Calculated properties

With r²SCAN+rVV10, we obtain for a Cl atom (in a molecule with no bond to the surface; bonded to 2 F) of intact adsorbed ClF3 on bare a-InGaZnO₄ (adsorbed at a surface density of 0.86 × 10¹⁴ per cm²) (remark: one small patch, and a learned potential made the glass; partly dissociated, with a bond stretched by over 18%; at best metastable, as a reacted form is lower) a r(Cl-F) of 1.68 Å and a vertical offset Δz from the highest non-H atom of the pre-adsorption surface of 0.3 Å.